{"formula": "W2Te3O15", "sg": "#15", "xc": "r2SCAN, harmonic", "r²SCAN average force constant of tellurium [N/m]": 649}